Within transition-state theory on HSE06-D3(BJ)//r²SCAN+rVV10 (no better than guessing on published processes), the initial uptake of tetraisopropoxohafnium with no inhibitor on Si(100)-(2×1):H with one H per dimer atom versus amorphous SiO2 with 4.1 OH nm⁻² (precursor partial pressure 10 Pa) (remark: r2SCAN+rVV10 missed its lab check on sticking probabilities; first steps on ideal surfaces, not a film's selectivity; one patch of a glass that a learned potential made; the slab has a lower form; this approach missed its lab check on selectivity) is found to have a log10 uptake rate ratio (H-terminated Si/SiO2) at 150 °C of -9.2, a log10 uptake rate ratio (H-terminated Si/SiO2) at 250 °C of -8.8 and a log10 uptake rate ratio (H-terminated Si/SiO2) at 350 °C of -8.4.